Computed values

r2SCAN+rVV10 predicts that acetic acid adsorbed on bare amorphous InGaZnO4 (adsorbed as the whole molecule, 0.86 per square nanometre) (remark: one small patch, and a learned potential made the glass; at best metastable, as a reacted form is lower in r2SCAN+rVV10) has a shortest bond from adsorbate O to surface Zn of 1.99 Å, a shortest hydrogen bond (O-H···O, from the adsorbate's H to the acceptor) of 1.38 Å, a largest change in O-H bond length on adsorption of 0.122 Å, a largest change in C-O bond length on adsorption of -0.075 Å and a largest change in C-H bond length on adsorption of 0.005 Å.
HSE06-D3(BJ)//r2SCAN+rVV10 predicts that an inhibitor layer of bis(dimethylamino)dimethylsilane (bound by SiMe2(NMe2)2 + H* → SiC4H12N* + C2H7N) on methylated amorphous SiO2 (a model of SiOCH), with 2.8 Si-CH3 and 1.4 OH per nm² (1.45 nm² cell) (remark: r2SCAN+rVV10 missed its lab check on layers' densities and losses; another form might fill its gaps; one patch of a glass that a learned potential made; the slab may have a lower form) has a saturation coverage (until sites run out or further molecules gain over 0.5 eV less than the first) of 0.7 molecules per nm².
ωB97M-V//r2SCAN+rVV10 gives the reaction [C4H9O3P]H* + Hf(MeCp)2Me(OMe) → [C4H9O3P]Hf(MeCp)2(OMe)* + CH4 (Hf(MeCp)2Me(OMe) = methoxo(methyl)bis(methylcyclopentadienyl)hafnium) at a full inhibitor layer of butylphosphonic acid (bound by BuPO3H2 + OH* → PC4H10O3* + H2O; 3.3 per nm²), less one molecule per cell, on a-HfO2 with an OH site density of 6.7 sites/nm² (1.19 nm² periodic slab model) (remark: not checked against measurements; one patch of a glass that a learned potential made) a reaction energy (from the separated reactants to the adsorbed products) of -2.57 eV and a reaction energy (from the separated reactants to the separated products) of -2.33 eV.
r2SCAN gives an unsupported Ø 0.64 nm nanowire with [0001] axial orientation, made of Ru (ruthenium) (P6_3/mmc, No. 194) (10 atoms per unit cell) (remark: magnetic here, unlike the bulk, perhaps spuriously) a largest atomic magnetic moment of 1.87 μB, a lowest atomic magnetic moment (negative if opposed to the largest) of -1.29 μB and a net sum of the atomic magnetic moments (per 10-atom cell) of 3.04 μB.